formula & case & functional & remark & work function [eV] \\
\hline
SnSeTe & two-dimensional structure & rVV10 & doubtful & 5.6 \\
NiO (nickel oxide) & two-dimensional structure, +2.4% in-plane uniaxial strain perpendicular to the shortest lattice vector & PBEsol & - & 5.0 \\
WPI & two-dimensional structure, under an in-plane biaxial strain of +3% & LDA & doubtful & 3.5 \\
PbSnGeTe4 & two-dimensional structure, under an in-plane biaxial strain of +1.6% & PBEsol & doubtful & 5.2 \\
IrAsI & two-dimensional structure, under an in-plane biaxial strain of +1.5% & LDA & doubtful & 4.5 \\
Au2Te2Se & two-dimensional structure, using the Bi2Te2Se cell parameters & PBEsol & - & 4.9 \\
TaSe2 (tantalum diselenide) & two-dimensional structure, under an in-plane biaxial strain of -2% & r2SCAN & - & 5.5 \\
TiSe2 (titanium diselenide) & two-dimensional structure, under an in-plane biaxial strain of +0.5% & PBEsol & - & 5.4 \\